Compound	Space group	Theory	Shear modulus [GPa]	Young's modulus E [GPa]
cubic Sc3TlB	Pm-3m, #221	r²SCAN+rVV10	63	150
YScAl	Cmcm	r2SCAN	41	101
monoclinic TiTa3N6	P21/m, #11	r2SCAN	134	345
monoclinic PdSi15C16	Cm, #8	r2SCAN	166	398